According to r2SCAN+rVV10, PaPb₃Tl₂Se₆ (space group C2/m) has an EFG tensor eigenvalue Vzz for Tl of 2.33 ×10²¹ V/m² and an EFG asymmetry parameter η at the Tl site of 0.66. According to r²SCAN, Cu₂Y₂La (space group P4/mbm) has an EFG tensor eigenvalue Vzz for Cu of -4.61 ×10²¹ V/m², an EFG asymmetry parameter η at the Cu site of 0.25, an unsigned quadrupole coupling constant (QCC) of Cu of 24.5 MHz and a highest Cu NQR frequency of 12.4 MHz. At the r²SCAN level, Ag₂KPS₄ (space group I4̄2m) shows an EFG tensor eigenvalue Vzz for P of 0.53 ×10²¹ V/m², an EFG asymmetry parameter η at the P site of 0.00, an EFG tensor eigenvalue Vzz for S of 18.4 ×10²¹ V/m², an EFG asymmetry parameter η at the S site of 0.51, an unsigned quadrupole coupling constant (QCC) of S of 30.9 MHz and a highest S NQR frequency of 16.1 MHz. According to r²SCAN, FrNbP₂O₈ (space group C2/m) has an EFG tensor eigenvalue Vzz for Fr of 8.72 ×10²¹ V/m², an EFG asymmetry parameter η at the Fr site of 0.33, an EFG tensor eigenvalue Vzz for Nb of 2.78 ×10²¹ V/m², an EFG asymmetry parameter η at the Nb site of 0.67, an unsigned quadrupole coupling constant (QCC) of Nb of 21.5 MHz and a highest Nb NQR frequency of 3.45 MHz. According to r²SCAN, Rh₄RuFeSc₂B₂ (space group P4/mbm) has an EFG tensor eigenvalue Vzz for Ru of -5.80 ×10²¹ V/m², an EFG asymmetry parameter η at the Ru site of 0.69, an unsigned quadrupole coupling constant (QCC) of Ru of 64.5 MHz, a highest Ru NQR frequency of 18.0 MHz, an EFG tensor eigenvalue Vzz for Rh of -3.59 ×10²¹ V/m² and an EFG asymmetry parameter η at the Rh site of 0.13. According to r²SCAN, Ba₂SbO₂Se₂ (space group I4/mmm) has an EFG tensor eigenvalue Vzz for Se of 28.4 ×10²¹ V/m² and an EFG asymmetry parameter η at the Se site of 0.00. According to r2SCAN+rVV10, C10H12CoN2O8P2 (space group P-1) has an EFG tensor eigenvalue Vzz for Co of -9.60 ×10²¹ V/m², an EFG asymmetry parameter η at the Co site of 0.82, an unsigned quadrupole coupling constant (QCC) of Co of 97.5 MHz and a highest Co NQR frequency of 19.4 MHz. According to r²SCAN, AlY₂Ca (space group Immm) has an EFG tensor eigenvalue Vzz for Ca of 2.50 ×10²¹ V/m², an EFG asymmetry parameter η at the Ca site of 0.53, an unsigned quadrupole coupling constant (QCC) of Ca of 2.46 MHz, a highest Ca NQR frequency of 0.512 MHz, an EFG tensor eigenvalue Vzz for Y of 9.41 ×10²¹ V/m² and an EFG asymmetry parameter η at the Y site of 0.29. At the r²SCAN level, Ca2Pt4CuGa3 (space group P-4m2) shows an EFG tensor eigenvalue Vzz for Ca of 1.45 ×10²¹ V/m², an EFG asymmetry parameter η at the Ca site of 0.18, an unsigned quadrupole coupling constant (QCC) of Ca of 1.43 MHz, a highest Ca NQR frequency of 0.306 MHz, an EFG tensor eigenvalue Vzz for Cu of -0.36 ×10²¹ V/m² and an EFG asymmetry parameter η at the Cu site of 0.00. According to r²SCAN, AuPtPd (space group C2/m) has an EFG tensor eigenvalue Vzz for Pd of -1.92 ×10²¹ V/m², an EFG asymmetry parameter η at the Pd site of 0.41, an unsigned quadrupole coupling constant (QCC) of Pd of 30.7 MHz and a highest Pd NQR frequency of 8.92 MHz. At the r²SCAN level, barium metaniobate (space group Pbam) shows an EFG tensor eigenvalue Vzz for Ba of 11.9 ×10²¹ V/m², an EFG asymmetry parameter η at the Ba site of 0.04, an unsigned quadrupole coupling constant (QCC) of Ba of 67.7 MHz, a highest Ba NQR frequency of 33.9 MHz, an EFG tensor eigenvalue Vzz for Nb of -6.74 ×10²¹ V/m² and an EFG asymmetry parameter η at the Nb site of 0.85. At the r²SCAN level, Y3MgAgAu2Ga2 (space group Amm2) shows an EFG tensor eigenvalue Vzz for Mg of 0.34 ×10²¹ V/m², an EFG asymmetry parameter η at the Mg site of 0.45, an unsigned quadrupole coupling constant (QCC) of Mg of 1.63 MHz, a highest Mg NQR frequency of 0.471 MHz, an EFG tensor eigenvalue Vzz for Ag of -2.58 ×10²¹ V/m² and an EFG asymmetry parameter η at the Ag site of 0.80. At the r²SCAN level, Ru₆TaZr₅ (space group Immm) shows an EFG tensor eigenvalue Vzz for Ta of 2.03 ×10²¹ V/m², an EFG asymmetry parameter η at the Ta site of 0.03, an unsigned quadrupole coupling constant (QCC) of Ta of 155 MHz and a highest Ta NQR frequency of 33.3 MHz. At the r²SCAN level, Sc2FeRh9 (space group P4/mmm) shows an EFG tensor eigenvalue Vzz for Sc of 0.00 ×10²¹ V/m², an EFG tensor eigenvalue Vzz for Fe of 0.26 ×10²¹ V/m² and an EFG asymmetry parameter η at the Fe site of 0.00. At the r2SCAN+rVV10 level, Rb3Pb2SnCl9 (space group P-3m1) shows an EFG tensor eigenvalue Vzz for Pb of 2.21 ×10²¹ V/m², an EFG asymmetry parameter η at the Pb site of 0.00, an EFG tensor eigenvalue Vzz for Sn of -1.61 ×10²¹ V/m² and an EFG asymmetry parameter η at the Sn site of 0.00. At the r²SCAN level, double half-Heusler NiFeTi₂Sb₂ shows an EFG tensor eigenvalue Vzz for Ti of -1.98 ×10²¹ V/m², an EFG asymmetry parameter η at the Ti site of 0.87, an unsigned quadrupole coupling constant (QCC) of Ti of 11.8 MHz, a highest Ti NQR frequency of 2.33 MHz, an EFG tensor eigenvalue Vzz for Fe of 0.52 ×10²¹ V/m² and an EFG asymmetry parameter η at the Fe site of 0.00. According to r²SCAN, RhNi₁₂Ge₃ (space group P4/mmm) has an EFG tensor eigenvalue Vzz for Rh of -1.47 ×10²¹ V/m² and an EFG asymmetry parameter η at the Rh site of 0.00. According to r2SCAN+rVV10, GaCa₂Br (space group P2₁/m) has an EFG tensor eigenvalue Vzz for Ga of -5.23 ×10²¹ V/m², an EFG asymmetry parameter η at the Ga site of 0.30, an unsigned quadrupole coupling constant (QCC) of Ga of 21.6 MHz, a highest Ga NQR frequency of 11.0 MHz, an EFG tensor eigenvalue Vzz for Br of 0.63 ×10²¹ V/m² and an EFG asymmetry parameter η at the Br site of 0.91. At the r²SCAN level, Ga₃NaFr₂F₁₂ (space group R3̄m) shows an EFG tensor eigenvalue Vzz for Ga of -8.79 ×10²¹ V/m², an EFG asymmetry parameter η at the Ga site of 0.05, an unsigned quadrupole coupling constant (QCC) of Ga of 36.3 MHz and a highest Ga NQR frequency of 18.2 MHz. According to r2SCAN+rVV10, CsTlS₂H₂ (space group I4/m) has an EFG tensor eigenvalue Vzz for Cs of -3.59 ×10²¹ V/m², an EFG asymmetry parameter η at the Cs site of 0.00, an unsigned quadrupole coupling constant (QCC) of Cs of 0.298 MHz, a highest Cs NQR frequency of 0.064 MHz, an EFG tensor eigenvalue Vzz for Tl of -2.06 ×10²¹ V/m² and an EFG asymmetry parameter η at the Tl site of 0.00. At the r²SCAN level, FeY₂Si₂ (space group C2/m) shows an EFG tensor eigenvalue Vzz for Fe of -3.03 ×10²¹ V/m² and an EFG asymmetry parameter η at the Fe site of 0.95. At the r²SCAN level, Au₂Ba₆S (space group Pnnm) shows an EFG tensor eigenvalue Vzz for S of -0.17 ×10²¹ V/m², an EFG asymmetry parameter η at the S site of 0.18, an unsigned quadrupole coupling constant (QCC) of S of 0.292 MHz and a highest S NQR frequency of 0.147 MHz. According to r2SCAN+U, Cr₃Li₃SiO₈ (space group R3̄m) has an EFG tensor eigenvalue Vzz for Li of 0.036 ×10²¹ V/m², an EFG asymmetry parameter η at the Li site of 0.35, an unsigned quadrupole coupling constant (QCC) of Li of 0.035 MHz, a highest Li NQR frequency of 0.018 MHz, an EFG tensor eigenvalue Vzz for Cr of 2.17 ×10²¹ V/m² and an EFG asymmetry parameter η at the Cr site of 0.48. At the r2SCAN+U+rVV10 level, FeCs₅O₄ (space group P2₁/c) shows an EFG tensor eigenvalue Vzz for Fe of -1.65 ×10²¹ V/m² and an EFG asymmetry parameter η at the Fe site of 0.58. According to r2SCAN+rVV10, GeSbS (space group Pnna) has an EFG tensor eigenvalue Vzz for Sb of -19.3 ×10²¹ V/m², an EFG asymmetry parameter η at the Sb site of 0.24, an unsigned quadrupole coupling constant (QCC) of Sb of 254 MHz, a highest Sb NQR frequency of 75.3 MHz, an EFG tensor eigenvalue Vzz for S of -15.8 ×10²¹ V/m² and an EFG asymmetry parameter η at the S site of 0.49. According to r²SCAN, Cd₂Y (space group P6/mmm) has an EFG tensor eigenvalue Vzz for Y of -3.96 ×10²¹ V/m², an EFG asymmetry parameter η at the Y site of 0.00, an EFG tensor eigenvalue Vzz for Cd of 13.5 ×10²¹ V/m² and an EFG asymmetry parameter η at the Cd site of 0.00. At the r²SCAN level, Pt₂ScSi (space group Cmcm) shows an EFG tensor eigenvalue Vzz for Sc of 1.27 ×10²¹ V/m², an EFG asymmetry parameter η at the Sc site of 0.72, an unsigned quadrupole coupling constant (QCC) of Sc of 6.77 MHz, a highest Sc NQR frequency of 1.37 MHz, an EFG tensor eigenvalue Vzz for Si of -1.46 ×10²¹ V/m² and an EFG asymmetry parameter η at the Si site of 0.30. According to r²SCAN, CrNa₆P₄ (space group P6₃mc) has an EFG tensor eigenvalue Vzz for Cr of -0.082 ×10²¹ V/m², an EFG asymmetry parameter η at the Cr site of 0.00, an unsigned quadrupole coupling constant (QCC) of Cr of 0.299 MHz and a highest Cr NQR frequency of 0.149 MHz. According to r2SCAN+rVV10, BaGdAgSeS2 (space group Cmcm) has an EFG tensor eigenvalue Vzz for Gd of 6.33 ×10²¹ V/m², an EFG asymmetry parameter η at the Gd site of 0.47, an unsigned quadrupole coupling constant (QCC) of Gd of 194 MHz, a highest Gd NQR frequency of 101 MHz, an EFG tensor eigenvalue Vzz for Se of -8.92 ×10²¹ V/m² and an EFG asymmetry parameter η at the Se site of 0.07. At the r²SCAN level, Rb2Ag(CO3)2 (space group C2/m) shows an EFG tensor eigenvalue Vzz for C of 2.86 ×10²¹ V/m² and an EFG asymmetry parameter η at the C site of 0.42. According to r²SCAN, LiGaOS (space group Pmc21) has an EFG tensor eigenvalue Vzz for Li of -0.145 ×10²¹ V/m², an EFG asymmetry parameter η at the Li site of 0.63, an unsigned quadrupole coupling constant (QCC) of Li of 0.140 MHz, a highest Li NQR frequency of 0.075 MHz, an EFG tensor eigenvalue Vzz for Ga of -2.95 ×10²¹ V/m² and an EFG asymmetry parameter η at the Ga site of 0.04. According to r2SCAN+rVV10, InTlRbCl₆ (space group P312) has an EFG tensor eigenvalue Vzz for In of -0.60 ×10²¹ V/m², an EFG asymmetry parameter η at the In site of 0.01, an unsigned quadrupole coupling constant (QCC) of In of 11.2 MHz, a highest In NQR frequency of 1.86 MHz, an EFG tensor eigenvalue Vzz for Cl of -10.1 ×10²¹ V/m² and an EFG asymmetry parameter η at the Cl site of 0.85.